DFT results

Compound	Space group	System	Functional	Result
ordered AlAs$_{0.8}$Sb$_{0.2}$	I-4	+0.8% uniaxial deformation along [001]	GGA-PBEsol	lowest ω$_{opt}$(Γ) (< 0 if imaginary) 94.69 cm⁻¹; mean phonon thermal conductivity κ$_{ph}$ at a temperature of 300 K 35.80 W/(m·K); κ$_{ph}$(300 K) perpendicular to the c axis 36.04 W/(m·K); lattice thermal conductivity κ$_{L}$ along c at 300 K 35.31 W/(m·K); directionally averaged lattice thermal conductivity at 300 K without isotope scattering 36.11 W/(m·K)
MgCdZn$_{2}$S$_{4}$	P-42m	(001) biaxial strain, ε = +1%	HSE	lowest ω$_{opt}$(Γ) (< 0 if imaginary) 73.81 cm⁻¹